DFT results

formula; symmetry; method; calculated minimum direct band gap [eV]; calculated band gap with SOC [eV]
C8H12Br4; P21/c; HSE06; 5.97; 5.84